DFT results

Within r2SCAN+rVV10, Si2(CN2)N2 (Cmc2_1, #36) is found to have a density of 2.25 g/cm³, an energy above competing phases of 101 meV/atom and a cohesive energy of 6.02 eV/atom. Within r2SCAN+U, CaNb2O6 (P-3, #147) is found to have a static permittivity of 20.1. In the lab, CaNb2O6 (Pbcn) shows a static permittivity of 22.8 (298 K, component 11, at 5-500 kHz). TaSiAs (P4/nmm, #129) was studied in r2SCAN+rVV10, where its net moment equals 0.00 μB per atom. Gd2Fe3Ni7(10-1) surface (C2/m, #12) was studied in r²SCAN, where its surface energy equals 1.92 J/m². Li4VO4F (Cc, #9) was studied in r²SCAN, where its lattice thermal conductivity along a at 300 K by the Boltzmann equation in r2SCAN equals 6.61 W/(m K), its lattice thermal conductivity along b at 300 K by the Boltzmann equation in r2SCAN equals 6.70 W/(m K), its lattice thermal conductivity along c at 300 K by the Boltzmann equation in r2SCAN equals 5.22 W/(m K), its free path beyond which half of the heat is carried at 300 K by the Boltzmann equation in r2SCAN equals 38.3 nm, its mean lattice thermal conductivity with one isotope of each element at 300 K by the Boltzmann equation in r2SCAN equals 6.20 W/(m K) and its share of the heat-carrying phonons' scattering that is by four-phonon collisions at 300 K by the Boltzmann equation in r2SCAN equals 8.0 %. BaMg2Ga2N4 (Cm) was studied in HSE06, where its static permittivity equals 15.9. IrPS (P2_13, #198) was studied in HSE06, where its theoretical band gap equals 2.70 eV. K4Cu6O5 (P-62c) was studied in r2SCAN+U, where its bulk modulus equals 32 GPa. Ag2CrIO6 (R3, #146) was studied in r²SCAN, where its net moment equals 0.00 μB per atom. Within r2SCAN, static, by perturbation theory, sulvanite-type Cu3TaTe4 is found to have a powder-averaged static d of 23.27 pm/V and a largest static d for like polarisations of 31.80 pm/V. Within r²SCAN, Ti3SiC3 (P6_3mc, #186) is found to have a net moment of 0.00 μB per atom. Ti4SiN3 (R-3m, #166) was studied in isotropic Eliashberg theory in r2SCAN, where its superconducting temperature by isotropic Eliashberg theory in r2SCAN equals 3.8 K.